Computed values

r²SCAN gives AlB4N5 [#44] (+1% (001) biaxial strain) a lowest zone-center optical phonon frequency (negative if imaginary) of 310.6 1/cm, an isotropic average of the lattice thermal conductivity tensor at 300 K of 164.5 W m-1 K-1 and an average κ_L at 300 K (isotopically pure) of 187.2 W m-1 K-1. PBEsol gives Pb2Ba2P2O [#139] a lowest zone-center optical phonon frequency (negative if imaginary) of -56.59 1/cm. r²SCAN gives Ti4Nb7Mo [I4/mmm] a lowest zone-center optical phonon frequency (negative if imaginary) of -44.33 1/cm. HSE06 predicts that FeFrF6 [#148] has a lowest zone-center optical phonon frequency (negative if imaginary) of 15.28 1/cm. MACE-MPA-0 (machine-learned potential) predicts that Zn2PCl2 [#12] has a lowest zone-center optical phonon frequency (negative if imaginary) of -78.32 1/cm. HISS predicts that Au4PtBa [#65] (at 1 GPa) has a lowest zone-center optical phonon frequency (negative if imaginary) of 44.26 1/cm. r²SCAN gives Ni2Ge (dinickel germanide) [#194] (+2% biaxial strain parallel to (0001), zero out-of-plane strain) a lowest zone-center optical phonon frequency (negative if imaginary) of 81.12 1/cm. PBEsol predicts that CsIn2ClBr2 [I4/mmm] has a lowest zone-center optical phonon frequency (negative if imaginary) of 12.45 1/cm.